We ran r²SCAN with a full core hole on an O atom (neighbours Ga at 1.88 Å (which has 5 O), Ga at 1.92 Å (5 O), Ga at 1.96 Å (5 O)) in amorphous Ga2O3 (defect-free, quenched sample 4, 1 eV broadening, energy scale calibrated to ZnO's measured peak) (remark: such values missed their lab check; a learned potential made the glass) and found that its O K-edge absorption onset at a cross section of 0.25 Mb is 532.33 eV, its O K-edge XAS intensity-weighted average energy (IWAE, 528–548 eV) is 538.95 eV, its 1st peak energy in O K-XANES (of 2 peaks) is 534.1 eV and its E_peak (O K-edge XAS, 2nd of 2 peaks) is 540.6 eV.
We ran RPBE on an adsorbed palladium cluster of 4 atoms on the clean Ta-terminated θ-TaN(0001) surface (unreacted with the surface) (remark: the same calculation in r2SCAN+rVV10 missed its lab check; a larger cell may hold a lower, longer shape) and found that its energy of the heaped or upright form less the flat-lying form is 2.50 eV.
We ran PBEsol + Boltzmann transport with a constant mean free path on β-LiAl [Fd-3m] (r2SCAN structure) (remark: the same calculation in r2SCAN missed its lab check; the mean Hall coefficient's sign depends on the scattering that is assumed) and found that its low-field ordinary Hall constant at 295 K (positive if hole-like) is -2.18 ×10⁻¹⁰ m³/C.
We ran r²SCAN+SOC on CrB-type HfAl [No. 63] (remark: not checked against measurements) and found that its specific Sharvin conductance, (111) plane is 0.724 ×10¹⁵ S/m² and its ballistic conductance per area, mean over all planes is 0.588 ×10¹⁵ S/m².
When gaseous Cr(OH)2⁻ (sextet, anion of: dihydroxochromium) is calculated with PBE0-D3(BJ)//ωB97X-D3(BJ), the relative electronic energy of the quartet state (sextet = 0) is 0.43 eV.
When an O atom (bonded to 2 In and 2 Ga; 2.95 Å from the defect) at an O vacancy (charge 0; the missing O was bonded to 2 Ga and 1 Zn; nearest metals Ga at 1.4 Å, Ga at 1.5 Å, Zn at 2.1 Å, Ga at 2.8 Å and Ga at 3.7 Å) in amorphous 2:1:1 indium-gallium-zinc oxide is calculated with DFT (r2SCAN) (remark: not checked against measurements; a learned potential made the glass; with the core hole its sign may differ), the O 1s binding energy shift in the initial-state approximation, relative to the O mean in the pristine film is 0.59 eV and the initial-state ΔBE(O 1s) vs. the same atom without the defect is -0.31 eV.
We ran PBEsol on HSE06 geometries on vanadium (V, which isn't a vacancy) on Si's site in alpha-quartz SiO2 [P3221] (charge -1, spin 1, about C2 symmetry, nucleus: V with 4 O at 1.86 Å, part of the defect and with the most spin) (remark: not checked against measurements) and found that its eQV_zz/h (⁵¹V) is -0.33 MHz.
When the reaction MoO2Cl2 → MoO2Cl* + Cl* on Mo (110), bare (1.12 nm² cell, gas at 10 Pa) is calculated with transition-state theory on optB88-vdW//r²SCAN+rVV10 (remark: r2SCAN+rVV10 missed its lab check on sticking probabilities; an upper limit; no saddle was found), the log10 of the fraction of impinging molecules that react at 250 °C is 0.0.
We ran r²SCAN+rVV10//rev-vdW-DF2 on ring-C6 adsorbed on Si-terminated NbSi2(10-12) (ring-C6: a ring of bare carbon atoms) (remark: the same calculation in rev-vdW-DF2 missed its lab check; the surface itself rearranges) and found that its formation energy ΔEf with respect to gaseous CH4 and H2 is 11.04 eV.
We ran optB88-vdW//rev-vdW-DF2 on an adlayer of CH3 on Al-terminated θ-CuAl2(001) (1.46 nm² cell) (remark: not checked against measurements; at best metastable in rev-vdW-DF2; may be far too high, as forms that rebuild the surface were set aside) and found that its mean adsorption energy per adsorbate at 10.9 per nm² (negative values mean binding) is -1.80 eV.
When Al on Ir's site in Ir [Fm-3m] is calculated with DFT (r2SCAN) (remark: not checked against measurements), the impurity formation energy of Al with μ_Al = E_bulk(Al) is -1.67 eV.
When an O atom (bonded to 3 Hf at 1.99 to 2.15 Å; 4.1 Å into the amorphous HfO2 from the electrode's outer plane) in a stack of TiN(001)/a-HfO2/TiN(001) stack with 5.2 extra O atoms per nm² is calculated with LAK ΔSCF on r²SCAN geometries (remark: atoms' shifts narrowly missed their lab check; one small model of the interface; the stack has a lower, rebuilt form; the oxide's binding energies are probably too high), the O 1s binding energy relative to the Fermi level, calibrated to one measured line is 529.58 eV.